DFT results

- Co(NH3)2(OH)(H2O)3⁺ (aq), octahedral, quartet: B3LYP-D4/C-PCM with no outer waters highest harmonic wavenumber 3840 cm-1
- crystalline InGaZnO4 (R3m) at a substitutional Zr doping level of 1.4×10²¹/cm³ (Zn-site fraction 11.1%), crystal with Ga and Zn in separate layers, periodic array of neutral dopants, at the undoped r2SCAN lattice, no spin-orbit coupling: LAK on r2SCAN geometries (remark: the same calculation in HSE06 missed its lab check) theoretical change in the band gap (undoped host with as many electrons in jellium) 0.033 eV, rise of the absorption edge (undoped host with as many electrons in jellium) 1.894 eV, optical effective mass (undoped host with as many electrons in jellium) 0.623 m_e, unscreened plasma energy (undoped host with as many electrons in jellium) 2.46 eV
- 4H-silicon carbide, cobalt-on-silicon substitution, on the hexagonal site of Si, net spin 1 μB at charge 0 and 2 μB at charge -1, in a metastable form at charge -1: DD-r2SCAN (remark: such values missed their lab check) emission width at 0 K (electron capture at charge 0) 0.39 eV, emission width at 0 K (hole capture at charge -1) 0.36 eV
- pristine W(110), MoOCl4 adsorbed on a full inhibitor layer of ethanol (bound by EtOH → C2H5O* + ½ H2; 6.7 per nm²), 1.48 nm² cell: optB88-vdW//r2SCAN+rVV10 (remark: not checked against measurements; the adsorbed precursor is ionized, so this holds only at about one per cell) molecular adsorption energy (negative if bound) -2.17 eV
- amorphous 4:1:1 indium-gallium-zinc oxide, Ga atom (bonded to 4 O at 1.82 to 1.93 Å), defect-free, quenched sample 3: LAK on r2SCAN geometries (remark: such values missed their lab check; a learned potential made the glass) quadrupole coupling C_Q of ⁷¹Ga 20.6 MHz
- amorphous 1:1:2 indium-gallium-zinc oxide, O atom (bonded to 1 In, 1 Ga and 2 Zn; to 1 In, 1 Ga and 1 Zn without the defect; 3.55 Å from the defect) at interstitial H (charge -1; as H on metal; nearest metals Zn at 1.7 Å, Ga at 1.7 Å, Zn at 2.9 Å, Zn at 3.0 Å and In at 3.3 Å): LAK on r2SCAN geometries (remark: such values missed their lab check; a learned potential made the glass; usually not the lowest form at this charge; includes a lasting rearrangement of the glass) quadrupole coupling C_Q of ¹⁷O 2.42 MHz
- NF3 adsorbed on amorphous SiO2 with 4.1 OH per nm², coverage 0.69 per nm², intact: r2SCAN+rVV10 (remark: one small patch, and a learned potential made the glass; the surface is metastable, as it has a lower form; at best metastable, as a reacted form is lower in r2SCAN+rVV10) shortest nonbonded distance from adsorbate N to surface O 2.88 Å, largest change in F-N bond length on adsorption 0.004 Å
- otherwise H-covered Si(110), reaction H2S(g) → SH* + H* (dissociative adsorption) at two bonded surface atoms (bare Si and bare Si), 1.25 nm² cell: transition-state theory on r2SCAN+rVV10 (remark: this method missed its lab check on barriers) log10 of the rate constant of crossing the barrier in s⁻¹ (from the adsorbed state, 400 °C) 12.0, log10 of the rate constant of crossing the barrier in s⁻¹ (from the adsorbed state, 600 °C) 12.2, log10 of the rate constant of crossing the barrier in s⁻¹ (from the adsorbed state, 800 °C) 12.3, log10 of the rate constant of crossing the barrier in s⁻¹ (from the adsorbed state, 1000 °C) 12.4
- gas-phase reaction [MoF4]2 → 2 MoF4: a collision-limit estimate on r2SCAN-D4//PBE0-D3(BJ) (remark: not checked against measurements; a ground state's spin is unsure) log10 of an upper bound on the high-pressure rate constant in s⁻¹ (200 °C) 7.5, log10 of an upper bound on the high-pressure rate constant in s⁻¹ (300 °C) 9.3, log10 of an upper bound on the high-pressure rate constant in s⁻¹ (400 °C) 10.6
- addition of H⁺ and Cl⁻ to neutral [AsCl2(OH)] in water to form [AsCl3] with elimination of H2O: LC-ωPBE-D3(BJ)/SMD//B3LYP-D4 with no outer waters and a literature proton hydration energy (remark: not checked against measurements, and ωB97M-V/SMD's mean absolute error on binding constants is 8.1 log units) log10 of the equilibrium constant at 25 °C 2.3
- perovskite SrSnO3, (001) film at 0% biaxial strain, space group Pnma, pseudocubic axes a ≤ b, single domain at 0 K and fixed strain: DFT (LDA) (remark: not checked against measurements) mean static permittivity 16.1, static permittivity normal to the film 15.7, static permittivity along a 15.6, static permittivity along b 17.0, static permittivity along c 15.7
- substitutional Si_Hf defect at the (100) 180° domain wall of Pca2_1 Hf0.5Zr0.5O2, with the tetragonal pattern reversed and the polar layers in register, cations ordered in planes that alternate along c, charge 0, defect at (0, 0, 0) of the non-polar parent's cell, one defect per 51 Å² of wall: HSE06 on r2SCAN+rVV10 geometries (remark: not checked against measurements; the defect partly reverses its neighbours; the wall doesn't stay at some places; the wall slides freely from some places) binding energy to the wall (positive if they attract) 0.100 eV
- hexagonal boron nitride, tungsten-on-boron substitution: G0W0 from r2SCAN + r2SCAN+rVV10 relaxation energies (remark: spin-orbit coupling matters here, and is left out; less sure for a partly filled d or f shell; the host's gap may be too narrow; not converged with the cell's size; not checked against measurements) transition level above valence band (0/-1) 4.19 eV
- an interstitial H2 molecule in amorphous In-Zn oxide (In:Zn = 2:1): HISS (remark: a learned potential made the glass; not checked against measurements; only 4 of 8 sites gave a value) standard deviation over sites beside voids of the lowest single-hop barrier (charge 0, from one H on metal and a hydroxyl to H2) 0.35 eV, standard deviation over sites beside voids of the lowest single-hop barrier (charge 0, from H2 to one H on metal and a hydroxyl) 0.10 eV, standard deviation over sites beside voids of the lowest single-hop barrier (charge 0, H2 moves to another place) 0.32 eV
- CH3C(CH)O* → CH3CCH* + O* on the Si-terminated CoSi2(111) surface: r2SCAN+rVV10//rev-vdW-DF2 (remark: not checked against measurements) reaction energy (each species adsorbed separately) 0.08 eV
- an O vacancy near the interface of SiO2 on Si(001) (model 2), 0.2 Å into the amorphous SiO2 from interface 1, at a site bonded to 2 Si, Fermi level at the VBM of Si, against O2 molecules: DFT-HSE06 (remark: one site in one model; not checked against measurements) formation energy (charge +1) 7.22 eV, formation energy (charge 0) 5.20 eV
- tetragonal P42/nmc Hf0.5Zr0.5O2, clamped to the polar phase's (101) plane at +3% biaxial strain, in its own lowest orientation, one quasi-random Hf16Zr16O64 cell: DFT-r2SCAN (remark: not checked against measurements; the tetragonal cell is distorted, and is tetragonal only on average) mean optical permittivity 4.81
- adsorbate-free TiN(100), ordered monolayer of the phosphonic acid C11H25O3P (R-PO(OH)2 → RPO3H* + ½ H2, R = undecyl), 4.48 molecules per nm², 2 per cell: r2SCAN+rVV10 on rev-vdW-DF2 geometries (remark: this kind of calculation missed its lab check; such changes were mostly too negative) change in work function on coating 0.53 eV
- O3 on clean Cu(100), coverage 0.99 per nm², intact: r2SCAN+rVV10 (remark: at best metastable, as a reacted form is lower in r2SCAN+rVV10) shortest bond from adsorbate O to surface Cu 1.95 Å, largest change in O-O bond length on adsorption 0.178 Å
- gaseous 2,2,6,6-tetramethyl-3,5-heptanedione (enol) (Hthd), C atom (bonded to O and 2 C; C-O 1.25 Å, C-C 1.43 to 1.53 Å), isolated molecule: r2SCAN ΔSCF on r2SCAN+rVV10 geometries core-level C 1s binding energy (from the vacuum level, calibrated to one measured line) 292.31 eV, core-level C 1s binding-energy shift (relative to C bonded to 4 H in gaseous CH4) 1.47 eV, initial-state part of the C 1s shift (relative to C bonded to 4 H in gaseous CH4) 2.85 eV, final-state (screening) part of the C 1s shift (relative to C bonded to 4 H in gaseous CH4) -1.38 eV
- β-silicon nitride, complex of a boron-on-silicon substitution and a carbon-on-silicon substitution, charge +1, Cs symmetry, local vibrational mode: the highest of 4 found about its light atoms, mainly a stretch of N-C: DFT-r2SCAN (remark: further local modes may be missing) isotope shift of the harmonic wavenumber (¹³C in place of ¹²C at the defect's C) -31.1 cm-1, isotope shift of the harmonic wavenumber (¹⁵N in place of ¹⁴N at an N 1.38 Å from the defect's C) -9.1 cm-1
- the gas-phase reaction GaH2(NH2) → GaH2 + NH2: PBE0-D3(BJ) Ga-N distance to the leaving ligand in the reactant 1.804 Å, total Wiberg-Mayer bond order to the leaving ligand 1.12, relaxed force constant of the bond that breaks 385 N/m, Bader charge on the leaving ligand in the reactant -0.55 e, electronic dissociation energy to unrelaxed fragments 406 kJ/mol
- La on Hf's site in a stack of monoclinic HfO2(010) between Pt(111) electrodes, 2.3 Å from the electrode's outer plane at interface 1, at a site bonded to 7 O, 9.4×10¹³ per cm²: LAK (remark: one site in one model; includes another atom's leaving its site; run without spin) number of Bader electrons that the electrode gains from the defect -0.56, Bader charge of the La atom 2.06 e
- pristine RuAl (110) facet, surface Ru atom (bonded to H, 6 Al and 4 Ru; level with the adsorbate-free surface's top heavy atom) beside intact adsorbed SiH3(NiPr2), coverage 1.00 per nm²: r2SCAN+rVV10 (remark: at best metastable, as a reacted form is lower) bond length Ru-H 2.03 Å, shortest bond length Ru-Al 2.57 Å, longest bond length Ru-Al 2.60 Å, shortest bond length Ru-Ru 2.98 Å, longest bond length Ru-Ru 3.02 Å